DFT results

Within r2SCAN, BaV2H5O [I41md, tetragonal] is found to have a maximum atomic magnetic moment μ_max of 1.48 μ_B, a magnetisation μ0M of 0.00 T and an energy by which FM order is favored over the best competing order of -88.5 meV per magnetic atom.